{"compound": "CaY2O2", "space_group": "I4/mmm", "system": "(105) surface", "method": "DFT-PBEsol", "surface energy [J/m²]": 0.73}
{"compound": "Cs2KMoF6 (cesium potassium molybdenum fluoride)", "space_group": "Fm-3m, cubic", "system": "(1 1 0) slab", "method": "r2SCAN+U", "surface energy [J/m²]": 0.37}
{"compound": "Cu2CdSiSeS3", "space_group": "Cm", "system": "(010) surface", "method": "DFT-r2SCAN", "surface energy [J/m²]": 0.60}
{"compound": "Zn4Ta2O9 (zinc tantalum oxide)", "space_group": "P-3c1, trigonal", "system": "(0001) slab", "method": "DFT-r2SCAN", "surface energy [J/m²]": 0.80}
{"compound": "Ba2CdAs2 (barium cadmium arsenide)", "space_group": "Cmc2_1, orthorhombic", "system": "(0 1 1) slab", "method": "DFT-r2SCAN", "surface energy [J/m²]": 0.59}
{"compound": "ZrNiAl-type LaPdSn(10-10) surface", "method": "DFT-r2SCAN", "surface energy [J/m²]": 1.12}
{"compound": "ordered Ga0.75Al0.25P(2 1 1) surface", "space_group": "I-42m, tetragonal", "method": "r2SCAN+rVV10", "surface energy [J/m²]": 1.26}
{"compound": "LaMgO6RuSr(1 0 -1) surface", "space_group": "Pc, monoclinic", "method": "DFT-r2SCAN", "surface energy [J/m²]": 1.51}
{"compound": "Li3AlH6", "space_group": "R-3", "system": "(01-12) surface", "method": "r2SCAN+rVV10", "surface energy [J/m²]": 0.55}
{"compound": "InTa3O9 (indium tantalum oxide)", "space_group": "P2_1/m, monoclinic", "system": "(0 0 1) slab", "method": "r2SCAN+rVV10", "surface energy [J/m²]": 1.40}
{"compound": "AgAsO2(2 0 1) surface", "space_group": "C2, monoclinic", "method": "DFT-r2SCAN", "surface energy [J/m²]": 0.42}
{"compound": "La4Cu2O", "space_group": "I4/mmm", "system": "(112) surface", "method": "r2SCAN+rVV10", "surface energy [J/m²]": 1.03}